Crystal & System & Theory & Specific surface energy [J m⁻²] \\
\hline
hexagonal cadmium telluride(10-10) slab & 7.9 Å thick film & PET-OMat-S (machine-learned potential) & 0.17 \\